Simulation summary

Q: What does r2SCAN+rVV10 give for the W_Al defect in full-Heusler AlFeCo2 (1 in 8)?
A: The DOS near EF (about ±0.4 eV) is 0.223 states/eV per atom, the electron spin polarization in an energy window around EF is 57.76 %, the total spin magnetic moment of the cell is 43 μB and the largest on-site spin moment is 3.024 μB.

Task: estimate the r2SCAN+rVV10 result for Au2VNb2 in #139.
Answer: DOS near EF (about ±0.4 eV) 0.691 states/eV per atom

Task: estimate the DFT-r2SCAN result for CuPd12Sb3 in #123.
Answer: DOS near EF (about ±0.4 eV) 0.496 states/eV per atom

Q: What does DFT-PBEsol give for the Vac_Nb⁰ defect in NbHf2TiC4 in #10 (32-atom cell)?
A: The DOS near EF (about ±0.4 eV) is 0.266 states/eV per atom.

Q: What does rVV10 give for In substituting for Sn (site 1 of 2) in ZrSn3Se8 in P-1 (1 in 6)?
A: The DOS near EF (about ±0.4 eV) is 0.521 states/eV per atom.

Q: What does OFR2 give for the H_i⁰ defect in Ti4La3O12 in #38 (38-atom cell)?
A: The DOS near EF (about ±0.4 eV) is 0.304 states/eV per atom.

Task: estimate the OFR2 result for Ni3Co3La3As5P in #3 (far pair).
Answer: DOS near EF (about ±0.4 eV) 0.613 states/eV per atom

Q: What does DFT-PBEsol give for the Ge_Ni defect in tetrataenite (FeNi) (12.5% Ge)?
A: The DOS near EF (about ±0.4 eV) is 0.851 states/eV per atom, the electron spin polarization in an energy window around EF is -29.51 %, the total spin magnetic moment of the cell is 23.43 μB and the largest on-site spin moment is 2.473 μB.

Task: estimate the vdW-DF result for Ga4InAu3Ca2 in #115.
Answer: DOS near EF (about ±0.4 eV) 0.415 states/eV per atom

Task: estimate the DFT-r2SCAN result for the Vac_P⁰ defect (site 3 of 3) in Tc2P3 in #12 (30-atom cell).
Answer: DOS near EF (about ±0.4 eV) 0.401 states/eV per atom

Q: What does DFT-r2SCAN give for the Vac_Hf⁰ defect in Hf4N5 in #87 (36-atom cell)?
A: The DOS near EF (about ±0.4 eV) is 0.001 states/eV per atom.

Task: estimate the GAM result for Ti2GeN in R-3m.
Answer: DOS near EF (about ±0.4 eV) 0.724 states/eV per atom

Task: estimate the TM result for the Vac_Ba⁰ defect (14-fold site) in In5Ba3 in #194 (32-atom cell).
Answer: DOS near EF (about ±0.4 eV) 0.586 states/eV per atom

Q: What does DFT-r2SCAN give for the Cu_Ir defect in Al9Ir2Ca in #191 (16.7% Cu)?
A: The DOS near EF (about ±0.4 eV) is 0.236 states/eV per atom.

Task: estimate the DFT (LDA) result for Ni12Zr2Si7 in #147.
Answer: DOS near EF (about ±0.4 eV) 0.541 states/eV per atom

Q: What does r2SCAN+D3(BJ)-ATM give for the Se_W⁰ defect (site 2 of 2) in MoW2TaSe8 in #8 (24-atom cell)?
A: The DOS near EF (about ±0.4 eV) is 0.203 states/eV per atom.